Computed values

β-silicon nitride, V_N defect, charge state +3, at the N site with 3 Si neighbors at 1.73 Å
functional: r2SCAN
remark: such values missed their lab check; the frozen core may make Si's shifts 10 to 20% too large
mean initial-state Si 2p binding energy shift of 3 atoms at 2.4 Å from the defect centre, relative to the pristine crystal: 2.22 eV
mean initial-state Si 2p binding energy shift of 2 atoms at 3.4 Å from the defect centre, relative to the pristine crystal: 1.44 eV

4H-SiC (P63mc), Al on Si's site next to interstitial O, 4H polytype, charge -1, on the Si site with 4 C at 1.88 to 1.89 Å
functional: r2SCAN
remark: such values missed their lab check; the frozen core may make Si's shifts 10 to 20% too large
initial-state Si 2p BE shift vs. pristine bulk (one atom, 2.2 Å from defect center): -0.51 eV
mean initial-state Si 2p binding energy shift of 2 atoms at 2.5 Å from the defect centre, relative to the pristine crystal: -0.68 eV
mean initial-state Si 2p binding energy shift of 2 atoms at 3.1 Å from the defect centre, relative to the pristine crystal: -0.69 eV
mean initial-state Si 2p binding energy shift of 2 atoms at 3.3 Å from the defect centre, relative to the pristine crystal: -0.47 eV
initial-state Si 2p BE shift vs. pristine bulk (one atom, 3.9 Å from defect center): -0.40 eV

diamond cubic silicon (Fd-3m), C_i–N_i, net charge -1 e
functional: r2SCAN
remark: such values missed their lab check; one k-point can split like atoms by about 0.3 eV; the frozen core may make Si's shifts 10 to 20% too large
mean Si 2p BE shift vs. defect-free bulk in the initial-state approximation (2 atoms 4.2 Å from the defect centre, higher-valued of 2 groups at this distance): -0.42 eV

α-quartz SiO2 (P3221), S on O's site next to interstitial H, charge +1
functional: r2SCAN
remark: such values missed their lab check; the frozen core may make Si's shifts 10 to 20% too large
initial-state Si 2p BE shift vs. pristine bulk (one atom, 2.3 Å from defect center): 1.37 eV
initial-state Si 2p BE shift vs. pristine bulk (one atom, 2.4 Å from defect center): 1.47 eV
initial-state Si 2p BE shift vs. pristine bulk (one atom, 3.2 Å from defect center): 0.89 eV
initial-state Si 2p BE shift vs. pristine bulk (one atom, 3.7 Å from defect center): 0.89 eV